Computed values

transition-state theory on rev-vdW-DF2//r2SCAN+rVV10 predicts that the reaction [CH3O3S]* + Mo(CO)6 → [CH3O3S]Mo(CO)5* + CO at a full inhibitor layer of methanesulfonic acid (bound by MeSO3H + OH* → CH3SO3* + H2O; 3.6 per nm²), less one molecule per cell, on amorphous Al2O3 with 7.2 OH per nm² (1.11 nm² cell, gas at 10 Pa) (remark: not checked against measurements; one patch of a glass that a learned potential made; the slab has a lower form; with estimated vibrations) has a log10 of the net rate per site in s⁻¹, ignoring competing reactions (150 °C) of -11.1, a log10 of the net rate per site in s⁻¹, ignoring competing reactions (250 °C) of -9.0 and a log10 of the net rate per site in s⁻¹, ignoring competing reactions (350 °C) of -7.4.
transition-state theory on ωB97M-V//r2SCAN+rVV10 predicts that the reaction [C2H3O2]* + Ru(EtCp)2 → EtCp* + [C2H3O2]Ru(EtCp) (Ru(EtCp)2 = bis(ethylcyclopentadienyl)ruthenium) at a full inhibitor layer of acetic acid (bound by AcOH + OH* → C2H3O2* + H2O; 3.4 per nm²), less one molecule per cell, on amorphous SiO<sub>2</sub> with 4.1 OH per 100 Å² of surface (1.45 nm² cell, gas at 10 Pa) (remark: not checked against measurements; from a constrained structure, not a true saddle; one patch of a glass that a learned potential made; the slab has a lower form; with estimated vibrations) has a log10 of the net rate per site in s⁻¹, ignoring competing reactions (150 °C) of -32.5, a log10 of the net rate per site in s⁻¹, ignoring competing reactions (250 °C) of -26.9 and a log10 of the net rate per site in s⁻¹, ignoring competing reactions (350 °C) of -23.1.
transition-state theory on r2SCAN+rVV10 gives the reaction [C2H5O]* + Ru(EtCp)2 → EtCp* + [C2H5O]Ru(EtCp) (Ru(EtCp)2 = bis(ethylcyclopentadienyl)ruthenium) at a full inhibitor layer of ethanol (bound by EtOH → C2H5O* + ½ H2; 4.7 per nm²), less one molecule per cell, on bare copper(111) (1.48 nm² cell, gas at 10 Pa) (remark: not checked against measurements; a lower path may exist; an inhibitor lifts off the surface, over an unknown barrier; from a constrained structure, not a true saddle; with estimated vibrations) a log10 of the net rate per site in s⁻¹, ignoring competing reactions (150 °C) of -21.8, a log10 of the net rate per site in s⁻¹, ignoring competing reactions (250 °C) of -17.7 and a log10 of the net rate per site in s⁻¹, ignoring competing reactions (350 °C) of -14.9.
transition-state theory on optB88-vdW//r2SCAN+rVV10 gives the reaction Hf(NMe2)4 → C8H23HfN4* + H* (by C-H scission; Hf(NMe2)4 = tetrakis(dimethylamido)hafnium) at a full inhibitor layer of trimethoxy(phenyl)silane (bound by SiPh(OMe)3 → SiC9H13O3* + ½ H2; 1.3 per nm²), less one molecule per cell, on bare tungsten(110) (1.48 nm² cell, gas at 10 Pa) (remark: not checked against measurements; with estimated vibrations) a log10 of the net rate per site in s⁻¹, ignoring competing reactions (150 °C) of 4.1, a log10 of the net rate per site in s⁻¹, ignoring competing reactions (250 °C) of 4.1 and a log10 of the net rate per site in s⁻¹, ignoring competing reactions (350 °C) of 4.0.